Computed values

Q: What does r2SCAN+U give for orthorhombic CrLuO3?
A: The electrons per atom (filled shells, Lu 5d) is 1.2, the band centre from the valence band top (filled shells, Lu 5d) is -3.90 eV, the electrons per atom (filled shells, Lu 4f) is 14, the band centre from the valence band top (filled shells, Lu 4f) is -2.76 eV, the electrons per atom (filled shells, Cr 3d) is 4.1 and the band centre from the valence band top (filled shells, Cr 3d) is -2.28 eV.